Simulation summary

Bi2InSSbTe5 in Pm was studied in DFT-LDA (remark: doubtful: it includes the strain energy of another functional's geometry), where its E_mix (ref. Bi2Sb2STe5 and Bi2In2STe5, both P2/m) equals -3.708 meV atom⁻¹.